Calculations on MnCo2 (space group Fd-3m) with PBEsol+SOC yield a density of states within about 0.2 eV of the Fermi level of 1.102 states/eV per atom, a largest spin moment on one atom of 3.461 μB and a largest orbital moment on one atom, in size of 0.085 μB.
With r²SCAN, we obtain for rhombohedral BiRbS2 (space group R3m, rhombohedral) a volume of 29 Å³ per atom.